Simulation summary

Calculations on WOCl2 in C2/m, No. 12 with r2SCAN+U+rVV10 (remark: the magnetic order is undecided) yield a largest atomic moment of 0.90 μB, a magnetisation of 0.00 T and a size of the spin polarisation at Fermi level of 0.00 %.
Calculations on ZrFe5Ge (zirconium iron germanide) in P63/mmc, No. 194 with r2SCAN yield a largest atomic moment of 2.94 μB, a magnetisation of 1.50 T, a size of the spin polarisation at Fermi level of 31 % and a lead of parallel spins over the best other order of 118 meV per magnetic atom.
Calculations on Mo2Mn2C (molybdenum manganese carbide) in Fd-3m, No. 227 with r2SCAN yield a largest atomic moment of 3.36 μB, a magnetisation of 0.42 T and a size of the spin polarisation at Fermi level of 5 %.
With r2SCAN+U, we obtain for Cu3PdO4 (copper palladium oxide) in Fmmm, No. 69 a largest atomic moment of 0.67 μB, a magnetisation of 0.00 T and a lead of parallel spins over the best other order of -24.1 meV per magnetic atom.
With r2SCAN+U, we obtain for brannerite-type MnV2O6 in C2/m (remark: the magnetic order is undecided) a largest atomic moment of 4.10 μB, a magnetisation of 0.57 T and a lead of parallel spins over the best other order of 0.0 meV per magnetic atom.
With PBEsol, we obtain for the Lu-Co-Ru compound Lu2Co15Ru2 in R-3m, No. 166 a largest atomic moment of 1.61 μB, a magnetisation of 1.15 T, a size of the spin polarisation at Fermi level of 44 % and a lead of parallel spins over the best other order of 74 meV per magnetic atom.
Calculations on the Mn-Pd-Ga compound Mn2PdGa in I4/mmm, No. 139 with r2SCAN (remark: the magnetic order is undecided) yield a largest atomic moment of 3.93 μB, a magnetisation of 0.60 T, a size of the spin polarisation at Fermi level of 35 % and a lead of parallel spins over the best other order of -47 meV per magnetic atom.
With r2SCAN, we obtain for MnCoNi2Ge2 (manganese cobalt nickel germanide) in Pmma, No. 51 a largest atomic moment of 3.47 μB, a magnetisation of 0.00 T, a size of the spin polarisation at Fermi level of 0.00 % and a lead of parallel spins over the best other order of -7 meV per magnetic atom.
Calculations on the Co-Ni compound Co5Ni3 in Im-3m, No. 229 with r2SCAN yield a largest atomic moment of 2.08 μB, a magnetisation of 1.58 T, a size of the spin polarisation at Fermi level of 72 % and a lead of parallel spins over the best other order of 104 meV per magnetic atom.
With r2SCAN, we obtain for BaMn3S4 in R-3m a largest atomic moment of 4.39 μB, a magnetisation of 0.00 T and a lead of parallel spins over the best other order of -62 meV per magnetic atom.
Calculations on BaSr2Mn2Si4O14 in C2, No. 5 with r2SCAN+U (remark: the magnetic order is undecided) yield a largest atomic moment of 3.33 μB, a magnetisation of 0.32 T and a lead of parallel spins over the best other order of 0.0 meV per magnetic atom.
With r2SCAN, we obtain for AlMo2N5 (aluminum molybdenum nitride) in P-1, No. 2 a largest atomic moment of 1.25 μB, a magnetisation of 0.00 T and a lead of parallel spins over the best other order of -207 meV per magnetic atom.
Calculations on Th2FeRuC2H2 in Pmmm, No. 47 with r2SCAN yield a largest atomic moment of 2.34 μB, a magnetisation of 0.00 T, a size of the spin polarisation at Fermi level of 0.00 % and a lead of parallel spins over the best other order of -352 meV per magnetic atom.
With r2SCAN+U, we obtain for Ni2O3 (nickel oxide) in R-3c, No. 167 a largest atomic moment of 1.17 μB, a magnetisation of 0.51 T and a size of the spin polarisation at Fermi level of 100 %.
Calculations on Cu4ZnO3 (copper zinc oxide) in Pmmm, No. 47 with r2SCAN yield a largest atomic moment of 0.61 μB, a magnetisation of 0.00 T, a size of the spin polarisation at Fermi level of 16 % and a lead of parallel spins over the best other order of -41 meV per magnetic atom.
With r2SCAN, we obtain for SrNb in Pbcm (remark: the magnetic order is undecided) a largest atomic moment of 0.07 μB and a magnetisation of 0.01 T.